Task: estimate the harmonic transition-state theory on r2SCAN+rVV10//rev-vdW-DF2 result for CHCO* dissociation into CH* and CO* on the Al/Ru-terminated RuAl(110) surface (remark: the same calculation in rev-vdW-DF2 missed its lab check on barriers; the slab's lower magnetic state isn't used).
Answer: log₁₀ of the forward rate constant k_f (s⁻¹) at 200 °C 8.9, log₁₀ of the forward rate constant k_f (s⁻¹) at 300 °C 9.7, log₁₀ of the forward rate constant k_f (s⁻¹) at 400 °C 10.3 and log10 k_b (s⁻¹ per site, unit coverages) at 300 °C -3.4